Calculated properties

Q: What does r²SCAN give for InGa₂N₃ (P3m1)?
A: The calculated largest gap near EF is 0.832 eV and the calculated occupied-unoccupied gap is 0.832 eV.

Task: estimate the HSE06@PBE result for InAl₄As₄Sb (Imm2).
Answer: calculated largest gap near EF 1.608 eV and calculated occupied-unoccupied gap 1.608 eV

Q: What does GGA-PBEsol give for a Cs dopant on a Rb site (Cs_Rb) in CsCl-type rubidium iodide (Pm-3m) (1 in every 16 substituted)?
A: The calculated largest gap near EF is 3.432 eV and the calculated occupied-unoccupied gap is 3.432 eV.
As measured, undoped RbI (rocksalt, Fm-3m) has a band gap of 6.1 eV.

Task: estimate the HSE06@PBE result for a neutral S-on-Se antisite in GeSiS2Se2 (C2) (30-atom cell).
Answer: calculated largest gap near EF 2.520 eV and calculated occupied-unoccupied gap 2.520 eV

Q: What does HSEsol give for SrCaTi2O6 (I-42m)?
A: The calculated largest gap near EF is 3.684 eV and the calculated occupied-unoccupied gap is 3.684 eV.

Q: What does LDA give for a neutral As vacancy (V_As) (next to 6 Te) in As₂Sb₂SeTe₅ (Cm) (30-atom host supercell)?
A: The calculated largest gap near EF is 0.359 eV and the calculated occupied-unoccupied gap is 0.000 eV.

Q: What does GGA-PBE give for Ge substituting for Ga (site 3 of 3) in InGa3Al2N6 (Cm) (11.1% Ge)?
A: The calculated largest gap near EF is 1.548 eV and the calculated occupied-unoccupied gap is 0.000 eV.

Q: What does HSE06 give for Mg₂GeHfO₆ (R3)?
A: The calculated largest gap near EF is 5.887 eV and the calculated occupied-unoccupied gap is 5.887 eV.

Q: What does HSE06@PBE give for B4N3P (Cm)?
A: The calculated largest gap near EF is 1.697 eV and the calculated occupied-unoccupied gap is 1.697 eV.

Task: estimate the LDA result for Ge substituting for Al in AgAlTe2 (I-42d) (1 in 10).
Answer: calculated largest gap near EF 0.536 eV and calculated occupied-unoccupied gap 0.000 eV
In the lab, undoped AgAlTe2 (I-42d) shows a band gap of 2.27 eV.

Task: estimate the rev-vdW-DF2 result for a Si dopant on a Sb site (Si_Sb) (5-fold site) in antimonselite (antimony selenide) (doped with 6.25% silicon).
Answer: calculated largest gap near EF 0.250 eV and calculated occupied-unoccupied gap 0.078 eV
Measurements on undoped Sb2Se3 (Pnma) find a band gap of 1.2 eV (300 K).

Task: estimate the PBEsol0 result for GeSi3 (R3m).
Answer: calculated largest gap near EF 1.706 eV and calculated occupied-unoccupied gap 1.706 eV

Q: What does GGA-PBE give for ScGaAlN₃ (Imm2)?
A: The calculated largest gap near EF is 1.640 eV and the calculated occupied-unoccupied gap is 1.640 eV.

Q: What does r²SCAN+D3(BJ) give for an As dopant on a S site (As_S) (site 1 of 5) in a sheet of Hf₂Zr₃S₁₀ (doped with 10% arsenic)?
A: The calculated largest gap near EF is 0.293 eV and the calculated occupied-unoccupied gap is 0.000 eV.

Q: What does PBE0 give for HfSi₄C₅ (I-4)?
A: The calculated largest gap near EF is 3.293 eV and the calculated occupied-unoccupied gap is 3.293 eV.

Task: estimate the r²SCAN result for neutral interstitial Se (Seᵢ) in Be₄TeSe₃ (P-43m) (32-atom host supercell).
Answer: calculated largest gap near EF 2.238 eV and calculated occupied-unoccupied gap 2.238 eV

Q: What does GFN1-xTB (tight binding) give for an As dopant on a Si site (As_Si) (site 3 of 10) in Ge₂Si₅ (R3m) (1 in every 30 substituted)?
A: The calculated largest gap near EF is 0.349 eV and the calculated occupied-unoccupied gap is 0.000 eV.

Task: estimate the GGA-PBEsol result for B substituting for Si in orthorhombic tridymite (SiO2) (C2221) (1 in 12).
Answer: calculated largest gap near EF 5.314 eV and calculated occupied-unoccupied gap 0.000 eV
In experiments on undoped SiO2 (phase not stated), the band gap is 9.0 eV (300 K).

Q: What does HSE06@PBE give for a neutral O vacancy (V_O) (site 2 of 4) in CdZn₅O₆ (R3) (24-atom host supercell)?
A: The calculated largest gap near EF is 1.756 eV and the calculated occupied-unoccupied gap is 1.756 eV.

Task: estimate the HSE06 result for ilmenite magnesium metastannate.
Answer: calculated largest gap near EF 4.514 eV and calculated occupied-unoccupied gap 4.514 eV
Experiment gives MgSnO3 (phase not stated) an optical gap of 3.38 eV (film, direct allowed, spray-deposited from 1:1 Mg:Sn solution, annealed at 500 C, Tauc plot).

Q: What does HSE06@PBE give for a neutral Te vacancy (site 5 of 6) in a sheet of Bi3SbTe6 (20-atom cell)?
A: The calculated largest gap near EF is 0.646 eV and the calculated occupied-unoccupied gap is 0.646 eV.

Q: What does r²SCAN+D3(BJ)-ATM give for a neutral Sn vacancy (V_Sn) in SnSiO₄ (C222₁) (24-atom host supercell)?
A: The calculated largest gap near EF is 1.522 eV and the calculated occupied-unoccupied gap is 1.018 eV.

Q: What does LAK give for Pb₂Sn₄Se₃Te₃ (P2/m)?
A: The calculated largest gap near EF is 0.441 eV and the calculated occupied-unoccupied gap is 0.441 eV.

Q: What does r²SCAN give for CdHgPCl (Pmm2)?
A: The calculated largest gap near EF is 1.301 eV and the calculated occupied-unoccupied gap is 1.301 eV.